Computed values

missing O atom near the interface of a GeO2 film on Ge(001), 2.1 Å into the amorphous GeO2 from interface 1, total charge 0, reaction: Ge-Ge + H2O → Ge-OH + H-Ge by HSE06 hybrid DFT (remark: one path at one site in one model; not checked against measurements) → forward barrier 1.71 eV, reverse barrier 0.86 eV, reaction energy (final less initial state) 0.86 eV
film of Hf0.5Zr0.5O2 on SiO2-covered Si(001), interstitial H (charge -1; 1.6 Å into the amorphous Hf0.5Zr0.5O2 from the SiO2/Hf0.5Zr0.5O2 interface nearest the channel's lower face; nearest its centre are H at 0.0 Å, Hf at 1.8 Å and O at 2.4 Å) in a stack by PBEsol on HSE06 geometries (remark: atoms' shifts narrowly missed their lab check; one small model of the interface; includes a wider rearrangement of the stack) → initial-state Hf 4f binding-energy shift caused by the defect (one atom 3.5 Å from the defect's centre) -0.01 eV, initial-state Zr 3d binding-energy shift caused by the defect (one atom 3.6 Å from the defect's centre) -0.12 eV, initial-state O 1s binding-energy shift caused by the defect (one atom 3.6 Å from the defect's centre, the lower in value of 2 sorts there) -0.08 eV, initial-state O 1s binding-energy shift caused by the defect (one atom 3.6 Å from the defect's centre, the higher in value of 2 sorts there) 0.07 eV
α-cristobalite SiO2(101) with 4.9 single silanols per nm², O atom (in C10H28GeO2SbSi2; bonded to C and Ge; accepting an H bond from O; one of 2 alike) of the adsorbed product of the step O-Ge(OEt)3* + Sb(SiMe3)3 → O-Ge(OEt)2(Sb(SiMe3)2)* + SiMe3(OEt) (earlier: Ge(OEt)4 binds at O-H and loses OEt as EtOH), coverage 0.61 per nm² by r2SCAN ΔSCF on r2SCAN+rVV10 geometries (remark: its lab check passed, but had no case like this; the product may have lower forms; less sure, as electrons probably drifted into a level that the hole pulls down) → core-level O 1s binding energy (from the vacuum level of the adsorbate-free surface, calibrated to one measured line) 537.47 eV, core-level O 1s binding-energy shift (relative to the substrate's own line) -0.50 eV, final-state (screening) part of the O 1s shift (relative to the substrate's own line) -0.76 eV
the aqueous cleavage of the Si-O bond of SiF3-OSiF3 (a cluster model of SiO2) by OH⁻, 3 further explicit waters, etchant at 1 mol/L, associative path by PBE0-D3(BJ)/SMD//B3LYP-D4 (remark: this method missed its lab check; the change with temperature is unreliable) → log10 of the Eyring rate per bond in s⁻¹ (80 °C, 1 mol/L of etchant) 5.7